Computed values

AuAgBaGeS4 in C2 by r2SCAN+rVV10 -> elastic shear modulus 15.4 GPa, Young's modulus (Y) 41.1 GPa, Poisson's coefficient ν 0.34, calculated density 5.56 g/cm³, K 38.2 GPa, universal anisotropic index 1.2
Ga2NbTi in P4/mmm by r2SCAN -> elastic shear modulus 67.2 GPa, Young's modulus (Y) 174 GPa, Poisson's coefficient ν 0.30, calculated density 7.35 g/cm³, K 144 GPa, universal anisotropic index 2.3